Calculated properties

We ran ωB97M-V/SMD//B3LYP-D4 with no outer waters on aqueous [Au(NH3)2]⁺ (linear, singlet) and found that its Wiberg bond index between Au and coordinated ammonia is 0.41.